When Cd1 Cl6 Ir1 Rb1 (P312) is calculated with r²SCAN+rVV10, the in-plane (ab) electron effective mass is 7.2 m₀ and the electron effective mass along c is 3.7 m₀. When ordered Hg0.2Cd0.8F2 (R-3m) is calculated with r²SCAN, the Hg 5d PDOS per atom integrated over occupied states is 9.9, the centroid of the occupied Hg 5d PDOS (E_VBM = 0) is -3.23 eV, the Cd 4d PDOS per atom integrated over occupied states is 10, the centroid of the occupied Cd 4d PDOS (E_VBM = 0) is -4.83 eV, the F 2p PDOS per atom integrated over occupied states is 5.8 and the centroid of the occupied F 2p PDOS (E_VBM = 0) is -1.93 eV. When the 99Ru nuclear gamma resonance (NGR) spectrum of Ga1 Ru1 Y2 (P4/mmm) is calculated with r²SCAN, the δ_IS (Ru, rel. to Ru metal) is -0.14 mm/s, the quadrupolar coupling constant at the Ru nucleus is 0.33 mm/s, the V_zz at the Ru nucleus is 4.24 ×10²¹ V/m² and the EFG asymmetry parameter η at the Ru site is 0.00. When Fe1 La3 (P-1) is calculated with r²SCAN, the La 5d PDOS per atom integrated over occupied states is 2.3, the normalized first moment of the occupied La 5d projected density of states about E_F is -1.42 eV, the La 4f PDOS per atom integrated over occupied states is 0.2, the normalized first moment of the occupied La 4f projected density of states about E_F is -1.42 eV, the Fe 3d PDOS per atom integrated over occupied states is 7.0 and the normalized first moment of the occupied Fe 3d projected density of states about E_F is -1.74 eV. When Br5 Ga2 La1 (C2/c) is calculated with r²SCAN+rVV10, the Br 4p PDOS per atom integrated over occupied states is 5.3 and the centroid of the occupied Br 4p PDOS (E_VBM = 0) is -2.60 eV. Experimentally, Cd1 Cl6 Cs4 (R-3c) has a refractive index of 1.74 (at 589 nm, middle principal value). When Cd1 Cl6 Cs4 (R-3c) is calculated with r²SCAN+rVV10 shifted to the HSE06 gap, the refractive index n (λ → ∞) is 1.66, the ε_inf is 2.75, the real part of the complex refractive index at 589 nm is 1.68, the birefringence in the long-wavelength limit is 0.008, the Δn(589 nm) is 0.009 and the ν_d is 44. When Cu6 I1 Lu1 O8 (Fm-3m) is calculated with r²SCAN, the spectral reflectance R(λ) at 450 nm is 29 %, the spectral reflectance R(λ) at 550 nm is 24 %, the spectral reflectance R(λ) at 633 nm is 30 % and the spectral reflectance R(λ) at 650 nm is 30 %. When Sr2PdO4 (I4/mmm) is calculated with r²SCAN, the Pd 4d PDOS per atom integrated over occupied states is 7.8, the normalized first moment of the occupied Pd 4d projected density of states about E_F is -3.89 eV, the O 2p PDOS per atom integrated over occupied states is 5.1 and the normalized first moment of the occupied O 2p projected density of states about E_F is -2.04 eV. When Cd1 Cl5 K1 Tl2 (Immm) is calculated with r²SCAN+rVV10, the hole effective mass along c is 0.39 m₀, the hole effective mass along b is 1.1 m₀ and the a-axis hole effective mass is 6.2 m₀. When Br5 Cs3 Eu2 I2 (I4/mmm) is calculated with r²SCAN+rVV10, the magnetic polarization J is 0.31 T. When Ga3 Ru1 Y2 (R-3m) is calculated with r²SCAN, the interband part of Im ε(ω) at a photon energy of 0.5 eV is 48, the interband part of Im ε(ω) at a photon energy of 0.75 eV is 40, the interband part of Im ε(ω) at a photon energy of 1 eV is 36, the interband part of Im ε(ω) at a photon energy of 1.25 eV is 28, the interband part of Im ε(ω) at a photon energy of 1.5 eV is 20 and the interband part of Im ε(ω) at a photon energy of 2 eV is 19. We ran r²SCAN on Ca1 In2 Pd3 (P63/mmc) and found that its size of the In NMR quadrupolar coupling C_Q is 176 MHz and its max. NQR freq. (In) is 29.3 MHz. We ran r²SCAN+rVV10 on Ag3NpBr8 (R-3m) and found that its closest Ag–Br contact distance is 2.68 angstrom and its closest Np–Br contact distance is 2.77 angstrom. We ran r²SCAN+rVV10 on Sc1 Te4 Zr1 (P2/m) (remark: metallic, and in good metals electrons carry most of the heat) and found that its K/μ is 2.01, its longitudinal sound velocity v_L is 2.91 km s⁻¹, its speed of sound (transverse waves) is 1.59 km s⁻¹, its mean sound velocity v_m is 1.78 km s⁻¹, its Debye temperature θ_D is 169 K and its minimum lattice thermal conductivity is 0.35 W/m·K. We ran r²SCAN on the 119Sn nuclear gamma resonance (NGR) spectrum of O6 Pt1 Sn1 Sr2 (P21/c) and found that its Sn isomer shift δ (vs. CaSnO3 or SnO2) is 0.14 mm/s, its quadrupole splitting (QS) at the Sn site is 0.06 mm/s, its V_zz at the Sn nucleus is -0.64 ×10²¹ V/m² and its EFG asymmetry parameter η at the Sn site is 0.92. We ran r²SCAN on Rh2 Sc1 Si3 (I4/mmm) and found that its closest Rh–Si contact distance is 2.31 angstrom and its closest Sc–Rh contact distance is 3.05 angstrom.